Simulation summary

When ZnLuAlSe4 [I-4, #82] (at 2 gigapascals) is calculated with PBEsol, the a-axis lattice constant is 6.434 Å, the length of lattice vector c is 7.540 Å, the mass density is 6.206 g/cm^3, the mean NN distance is 2.446 Å, the d_min(Se–first shell) is 2.385 Å and the d_max from Se to its first coordination shell is 2.797 Å.

When Gd2MoO2 [I4/mmm] (+1% uniaxial strain along [001]) is calculated with PBEsol, the a-axis lattice constant is 3.876 Å, the length of lattice vector c is 12.71 Å, the mass density is 7.696 g/cm^3, the mean NN distance is 2.482 Å, the d_min(O–first shell) is 2.249 Å and the d_max from O to its first coordination shell is 2.249 Å.